Calculated properties

PBEsol ΔSCF on HSE06 geometries gives a Si atom (bonded to 2 O at 1.59 to 1.61 Å, 1 F at 1.61 Å and 1 Si at 2.38 Å; bonded to the added F; 0.6 Å into the Si from the interface) at a regular Si-Si bond with added 2 F (charge 0; 1.1 Å into the Si from the interface) in a stack of structural model 2 of SiO2 on (001)-oriented Si (remark: atoms' shifts narrowly missed their lab check; one small model of the interface; the frozen core made Si's shifts 12% too large in test molecules) a Si 2p core-level binding-energy shift ΔEB from the average peak position inside the pristine silicon of 2.44 eV, an initial-state contribution to the Si 2p core-level shift relative to the mean line position inside the defect-free Si of 1.29 eV and a final-state relaxation part of the Si 2p chemical shift vs. the average line inside defect-free silicon of 1.15 eV.

PBEsol ΔSCF on HSE06 geometries gives a Si atom (bonded to 1 O at 1.62 Å and 3 C at 1.89 to 1.90 Å; 0.7 Å into the 4H-SiC from the interface at the Si face (0001) of 4H-SiC) in a stack of SiO2 on the {0001} faces of 4H-SiC (remark: atoms' shifts narrowly missed their lab check; one small model of the interface; the frozen core made Si's shifts 12% too large in test molecules) a Si 2p core-level shift with respect to the mean binding energy in the 4H-SiC interior of 0.58 eV, a Si 2p ΔBE (initial state only, vs. 4H-SiC interior average) of 0.25 eV and a final-state contribution to the Si 2p core-level shift relative to the mean line inside the 4H-SiC of 0.33 eV.

PBEsol ΔSCF on r2SCAN geometries gives C on Si's site next to a vacancy of Si in diamond cubic Si in Fd-3m (charge -2, atom: Si with 4 Si at 2.34 to 2.92 Å, 2.1 Å from the defect) (remark: such values missed their lab check; the ground state's spin is unsure; one k-point can split like atoms by about 0.3 eV; the frozen core may make Si's shifts 10 to 20% too large) a Si 2p core-level shift (CLS) referenced to the ideal bulk crystal of -1.00 eV.